First-principles data

Compound  System  Functional  Remark  Result
4H-SiC(0001) with 1 ML of H atop the surface Si atoms  band of the bend of SiH bonded to three C (6 modes per cell) at the reacting site after the step Si-H* + SiMe3(NMe2) → Si-SiMe3* + HNMe2, cell covering 1.0 square nanometres  DFT (PBEsol)  not checked against measurements; the product may have lower forms; less sure, as it couples to atoms that were held; rough, from few k-points  I_IR per cell (in-plane, x + y) 1600 km/mol
hydroxylated α-cristobalite SiO2(101) (single silanols, 4.9 OH/nm²)  band of the skeletal bend at CH bonded to two C and Hf (the lower in wavenumber of 2 such; 2 modes per cell) at the reacting site after the step O-Hf(C5H5)(NMe2)2* → O-HfH(C5H5)(NMe2)* + MeN=CH2 (earlier: HfCp(NMe2)3 binds at O-H and loses NMe2 as HNMe2), cell covering 1.6 square nanometres  rev-vdW-DF2  not checked against measurements; the product may have lower forms  integrated IR absorption intensity per cell, polarised along the surface normal 0.3 km/mol
amorphous HfO2 surface with 6.7 OH groups per nm²  band of the O-H stretch of OH bonded to Hf (one mode per cell), cell covering 1.2 square nanometres  DFT (PBEsol)  not checked against measurements; one small patch, and a learned potential made the glass  integrated IR absorption intensity per cell, polarised along the surface normal 4.6 km/mol
diamond(111), with one H on each top C atom  band of the bend of CH bonded to three C (mixed with the motion of the slab's own bonds; 32 modes per cell), 0.9 nm² cell  DFT (PBEsol)  not checked against measurements  integrated IR absorption intensity per cell, polarised along the surface normal 0.0 km/mol
AlN(10-10), with one NH2 on each top Al and one H on each top N  band of the antisymmetric C-H stretch of CH3 bonded to N (the higher in wavenumber of 2 such; 3 modes per cell) at the reacting site after the step N-H* + Hf(NMe2)4 → N-Hf(NMe2)3* + HNMe2, 0.9 nm² cell  rev-vdW-DF2  not checked against measurements; the product may have lower forms  integrated IR absorption intensity per cell, polarised along the surface normal 21 km/mol
Ge(100)-(2×1) with coadsorbed OH and H (one pair per dimer, all OH along one edge of the dimer row)  band of the O-H stretch of OH bonded to Ge (one mode per cell) at the reacting site after the step O-H* + Hf(NEtMe)4 → O-Hf(NEtMe)3* + HNEtMe, cell covering 1.3 square nanometres  r2SCAN+rVV10  not checked against measurements; this method's intensities are noisy on Si and Ge, and weak ones by twofold or more; the product may have lower forms  integrated IR absorption intensity per cell, polarised along the surface normal 5.1 km/mol
hydrogen-terminated silicon (100)-(2×1) with one hydrogen atom at each end of every dimer  band of the symmetric C-H stretch of CH3 bonded to N (one mode per cell) at the reacting site after the step Si-H* + Hf(NEtMe)4 → Si-NEtMe* + HfH(NEtMe)3, cell covering 1.2 square nanometres  DFT (PBEsol)  not checked against measurements; the product may have lower forms  integrated IR absorption intensity per cell, polarised along the surface normal 20 km/mol
GaN(0001), with NH2 on three in four of the top Ga atoms and NH3 on the rest  band of the less bonded N-H stretch of hydrogen-bonded NH2 bonded to Ga (3 modes per cell), 1.0 nm² cell  DFT (PBEsol)  not checked against measurements; the slab has an unscreened polarization field  integrated IR absorption intensity per cell, polarised along the surface normal 0.0 km/mol
β-Si3N4(0001) with surface densities of 6.0 nm⁻² for NH2 and 6.0 nm⁻² for NH  band of the symmetric N-H stretch of NH2 bonded to Si (2 modes per cell) at the reacting site after the step N-MoF5* + NH3 → N-MoF4(NH2)* + HF (earlier: MoF6 binds at N-H and loses F as HF; one surface proton had also moved), cell covering 1.5 square nanometres  r2SCAN+rVV10  not checked against measurements; the product may have lower forms  integrated IR absorption intensity per cell, polarised along the surface normal 7.7 km/mol
hydroxylated m-ZrO2(-111) (per nm²: 2.3 terminal OH, 2.3 μ-OH, 2.3 H2O)  band of the bend of OH bonded to two Zr (the lower in wavenumber of 2 such; 3 modes per cell), cell covering 1.3 square nanometres  DFT (PBEsol)  not checked against measurements; rough, from few k-points  I_IR per cell (in-plane, x + y) 430 km/mol
hydroxylated cubic bixbyite Y2O3(111) at a bridging OH coverage of 3.1 per nm²  band of the O-H stretch of OH bonded to three Y (6 modes per cell), cell covering 1.9 square nanometres  r2SCAN+rVV10  not checked against measurements  integrated IR absorption intensity per cell, polarised along the surface normal 60 km/mol
Si0.5Ge0.5(100)-(2×1):H (one H bonded to each dimer atom)  band of the antisymmetric deformation of CH3 bonded to Si (6 modes per cell) at the reacting site after the step Si-H* + SiMe3(NMe2) → Si-SiMe3* + HNMe2, cell covering 1.2 square nanometres  r2SCAN+rVV10  not checked against measurements; this method's intensities are noisy on Si and Ge, and weak ones by twofold or more; one random arrangement of the alloy; the product may have lower forms  integrated IR absorption intensity per cell, polarised along the surface normal 13 km/mol
hydroxylated α-Al2O3(0001), with 15.3 bridging OH per nm²  band of the bend of OH bonded to two Al (the highest in wavenumber of 4 such; 6 modes per cell) at the reacting site before the step O-H* + O-MoF5* → (O)2MoF4* + HF (earlier: MoF6 binds at O-H and loses F as HF), 1.4 nm² cell  DFT (PBEsol)  not checked against measurements  integrated IR absorption intensity per cell, polarised along the surface normal 65 km/mol
amorphous Ta2O5 surface with 4.7 OH groups per nm²  band of the bend of OH bonded to two Ta (the higher in wavenumber of 2 such; one mode per cell), cell covering 1.3 square nanometres  DFT (PBEsol)  not checked against measurements; one small patch, and a learned potential made the glass  integrated IR absorption intensity per cell, polarised along the surface normal 6.0 km/mol
clean Cu(111)  band of the antisymmetric deformation of CH3 bonded to C (2 modes per cell) at the reacting site after the step EtSH → SEt* + H* (EtSH dissociates at a bond to H), cell covering 0.9 square nanometres  rev-vdW-DF2  not checked against measurements; the product may have lower forms  integrated IR absorption intensity per cell, polarised along the surface normal 7.9 km/mol
TiN(111), with a full layer of NH in the places of the next N  band of the skeletal bend at NH bonded to three Ti (mixed with the antisymmetric Ti-N stretch of NH bonded to three Ti; Ti-N stretch of NH bonded to three Ti; 21 modes per cell), cell covering 0.9 square nanometres  r2SCAN+rVV10  not checked against measurements; an idealized termination; less sure, as it couples to atoms that were held  integrated IR absorption intensity per cell, polarised along the surface normal 0.0 km/mol
clean Ru(0001)  band of the twist of NH2 bonded to two Ru (one mode per cell) at the reacting site after the step NH3 → NH2* + H* (NH3 dissociates at a bond to H), cell covering 1.0 square nanometres  rev-vdW-DF2  not checked against measurements; the product may have lower forms  integrated IR absorption intensity per cell, polarised along the surface normal 0.0 km/mol